We ran DFT-r2SCAN on an O atom (neighbours Ga at 1.90 Å (which has 4 O), Zn at 1.92 Å (4 O), Zn at 1.96 Å (4 O), In at 2.62 Å (5 O); 2.5 Å from the defect) at interstitial H (charge -1; as H on metal; nearest metals Zn at 1.7 Å, Ga at 1.7 Å, Zn at 2.7 Å, Ga at 3.2 Å and Ga at 3.2 Å) in amorphous InGaZnO4 (remark: such values missed their lab check; a learned potential made the glass; usually not the lowest form at this charge; the sign means little, as η is near 1) and found that its quadrupole coupling C_Q of ¹⁷O is 2.69 MHz and its field-gradient asymmetry η is 0.98.